{"formula": "β-Si3N4", "sg": "P63/m", "case": "vacancy of N, on the N site with 3 Si neighbours at a mean 1.74 Å, net spin 1 μB at charge 0 and 0 μB at charge -1, in a metastable form at charge 0", "xc": "HISS", "remark": "such values missed their lab check", "vertical transition energy for radiative electron capture, initial charge state 0 [eV]": 1.94, "vertical excitation energy from the defect level to the CBM, initial charge state -1 [eV]": 4.14, "vertical luminescence energy for valence-band hole capture, initial defect charge -1 [eV]": 2.49, "vertical photoionization energy for hole emission from charge state 0 [eV]": 4.68}
{"formula": "lone rhodium adatom at a B step on Rh(111) whose edge has ruthenium in every second site", "xc": "r²SCAN+rVV10", "remark": "this method missed its lab check on metal adatoms; the slab's magnetism may be an artefact; the added element's arrangement is assumed", "step-foot adsorption energy, E_ads = E(slab+atom) − E(slab) − E(atom) [eV]": -5.267}